{"formula": "ScGaO3", "sg": "R3c", "case": "-2% uniaxial strain parallel to [0001]", "xc": "DFT-PBEsol", "average transverse strain [%]": 0.468}
{"formula": "GaSc2BN4", "sg": "P3m1", "xc": "SCAN", "calculated minimum direct energy gap [eV]": 2.796}
{"formula": "ScInAl2N4", "sg": "I-4", "xc": "DFT-PBE", "lowest zone-center optical phonon frequency (negative if imaginary) [1/cm]": 184.6, "average high-frequency dielectric constant": 6.012, "n_avg (long-wavelength limit, mean over directions)": 2.452, "extraordinary minus ordinary refractive index": -0.058}
{"formula": "BaSrTa2O6", "sg": "Amm2", "xc": "DFT-PBE", "a-axis length [angstrom]": 7.784, "lattice parameter b [angstrom]": 3.193, "lattice parameter c [angstrom]": 11.00, "ρ_calc [g/cm3]": 8.296, "nearest-neighbor distance averaged over all atoms [angstrom]": 2.183, "smallest first-neighbour distance of oxygen [angstrom]": 2.018}
{"formula": "Al4Se3S", "sg": "P3m1", "xc": "r²SCAN+D4", "calculated band gap [eV]": 1.64}
{"formula": "TiNbN2", "sg": "P321", "xc": "MACE-MPA-0 (machine-learned potential)", "cell volume per atom [Å³ per atom]": 11.0}
{"formula": "In4As3P", "sg": "P-43m", "xc": "DFT (r2SCAN)", "bulk modulus K [GPa]": 60}
{"formula": "SrBaZr2O6", "sg": "P4/mmm", "xc": "DFT (LDA)", "cell volume per atom [Å³ per atom]": 14.1}